Computed values

Measurements on unstrained SnSe2 (CdI2 type (C6), P-3m1) find a smallest direct gap of 1.62 eV (direct transition, optical absorption).
Task: estimate the PBE+D3(BJ) result for 1T-stannic selenide (space group P-3m1) (uniaxial strain ∥ [11-20]: +1.5%).
Answer: calculated E_g^dir 0.656 eV